Computed values

damiaoite (PtIn2) by PET-OMAD-S (machine-learned potential) => polycrystalline shear modulus in the Voigt-Reuss-Hill approximation 26.67 GPa, Young's modulus (Voigt–Reuss–Hill average) 73.40 GPa, elastic tensor component C11 131.5 GPa, elastic tensor component C12 82.11 GPa, elastic tensor component C44 28.09 GPa, Hill-averaged Poisson ratio 0.376
TaVMoP3 in P3m1 by PBE => density of states within about 0.2 eV of the Fermi energy 0.424 states/eV per atom
TaVSi in P3m1 by PET-MAD-S 1.6 (machine-learned potential) => formation energy per atom 0.05 eV atom⁻¹
TiAgAl2 in P-6m2 by PBEsol => formation energy per atom -0.24 eV atom⁻¹